Calculated properties

| Formula | Space group | Functional | R(450 nm) [%] | R(550 nm) [%] | R(633 nm) [%] | R(650 nm) [%] |
|---|---|---|---|---|---|---|
| YRhAl | Pnma | r2SCAN meta-GGA | 52 | 51 | 53 | 54 |
| CaMg3 | Fm-3m | r2SCAN meta-GGA | 72 | 72 | 72 | 72 |
| tetragonal Mg-Pd-Au compound MgPd₆Au₂ | P4₂/mnm, tetragonal | r2SCAN meta-GGA | 55 | 62 | 64 | 65 |
| orthorhombic Pd-Zn-Al compound PdZnAl₃ | Cmce, orthorhombic | r2SCAN meta-GGA | 75 | 73 | 73 | 72 |
| monoclinic scandium nickel germanide (Sc₂NiGe₃) | Cm, monoclinic | r2SCAN meta-GGA | 52 | 55 | 54 | 54 |
| AgAuTeSe3 | P21/m | r²SCAN+rVV10 | 47 | 44 | 45 | 45 |
| cubic Ru-Al-Sn compound Ru₂AlSn | Fm-3m, cubic | r2SCAN meta-GGA | 44 | 41 | 36 | 34 |
| La2Pt4Zn5 | Fmmm | r2SCAN meta-GGA | 49 | 48 | 56 | 57 |
| cubic lanthanum yttrium oxide (La₃YO) | Pm-3m, cubic | r²SCAN+rVV10 | 63 | 69 | 72 | 71 |
| tetragonal lanthanum ruthenium gallium boride (LaRu₂Ga₂B) | P4/mmm, tetragonal | r2SCAN meta-GGA | 41 | 43 | 47 | 48 |
| antiperovskite Mn₃NPd | - | r2SCAN meta-GGA | 41 | 47 | 46 | 46 |
| tetragonal calcium rhodium gold silicide (CaRhAuSi₂) | I-4m2, tetragonal | r2SCAN meta-GGA | 37 | 48 | 59 | 60 |
| tetragonal barium nickel arsenide (BaNi₂As₄) | I4/mmm, tetragonal | r2SCAN meta-GGA | 36 | 43 | 54 | 56 |
| Ta2Rh3Pd3 | Pmmm | r2SCAN meta-GGA | 61 | 60 | 62 | 61 |
| tetragonal Ti-Pt-Al compound TiPt₆Al | P4/mmm, tetragonal | r2SCAN meta-GGA | 68 | 62 | 59 | 58 |
| rhombohedral Sc-Ni-Cu-Zn compound Sc₄NiCu₂Zn | R-3m, rhombohedral | r2SCAN meta-GGA | 37 | 40 | 41 | 42 |
| tetragonal Fe-Co-Al compound FeCoAl₂ | I4/mmm, tetragonal | r2SCAN meta-GGA | 43 | 50 | 54 | 54 |
| hexagonal Hf-Rh-Ga compound Hf₃Rh₂Ga₃ | P-62m, hexagonal | r2SCAN meta-GGA | 52 | 55 | 58 | 57 |
| monoclinic Y-Mg-Au compound YMgAu₄ | C2/m, monoclinic | r2SCAN meta-GGA | 47 | 63 | 62 | 60 |
| tetragonal Hf-Rh-Ir-Sn compound HfRhIrSn | I-4m2, tetragonal | r2SCAN meta-GGA | 53 | 52 | 53 | 53 |
| SrLa2Rh9 | R-3m | r2SCAN meta-GGA | 58 | 64 | 66 | 65 |
| cubic manganese cobalt rhodium germanide (MnCoRhGe) | F-43m, cubic | r2SCAN meta-GGA | 51 | 47 | 41 | 41 |
| hexagonal rhodium zinc arsenide (Rh₆ZnAs₄) | P-6m2, hexagonal | r2SCAN meta-GGA | 52 | 47 | 49 | 49 |
| hexagonal Th-Rh compound ThRh₂ | P6₃/mmc, hexagonal | r2SCAN meta-GGA | 56 | 54 | 57 | 57 |
| Ca2AgZn4Ge3 | P-4m2 | r2SCAN meta-GGA | 52 | 48 | 46 | 46 |
| In2GaBi | P21/m | r²SCAN+rVV10 | 79 | 80 | 81 | 81 |
| cubic niobium cobalt boride (Nb₂Co₆B) | Fm-3m, cubic | r2SCAN meta-GGA | 66 | 63 | 62 | 61 |
| Ti2TaIr | P42/mmc | r2SCAN meta-GGA | 59 | 65 | 64 | 63 |
| YPdAl4Ge2 | R-3m | r2SCAN meta-GGA | 54 | 54 | 50 | 49 |
| CuHg2GaSe4 | I-4 | r²SCAN+rVV10 | 28 | 31 | 35 | 36 |
| tetragonal Zr-Zn-Sn compound Zr₄ZnSn | P4/mcc, tetragonal | r2SCAN meta-GGA | 46 | 52 | 51 | 50 |
| tetragonal Y-Ag-Sn compound YAgSn₂ | P4/mmm, tetragonal | r2SCAN meta-GGA | 60 | 63 | 66 | 67 |